Compound & Symmetry & Theory & Result \\
\hline
CuNb2Sb3 & P-4m2 & HSE & density of states within about 0.2 eV of the Fermi level 0.444 states/eV per atom; shear modulus (Hill average) 82.55 GPa; Young's modulus (Hill average) 205.4 GPa; elastic constant C11 201.6 GPa; elastic constant C12 107.3 GPa; elastic constant C13 83.85 GPa \\
Cs₂KInH₄ & No. 8 & WC & hole mass (harmonic mean over directions) 0.398 m_e \\